Computed values

the gas-phase insertion TaBr5 + SiF2 → Ta(SiBrF2)Br4
functional: ωB97X-D3(BJ)
Hirshfeld charge on the Ta in the product: 0.37 e
Hirshfeld charge on the Si in the product: 0.33 e

the gas-phase addition Ta((CH3)3CN)(N(CH3)2)3 + CH3OH → Ta((CH3)3CNH)(N(CH3)2)3(CH3O)
functional: ωB97X-D3(BJ)
Hirshfeld charge on the Ta in the product: 0.75 e

gas-phase addition Ta((CH3)3CN)(N(CH3)2)3 + SiH4 → TaH(SiH3NC(CH3)3)(N(CH3)2)3
functional: ωB97X-D3(BJ)
Hirshfeld charge on the Ta in the product: 0.61 e
Hirshfeld charge on the Si in the product: 0.32 e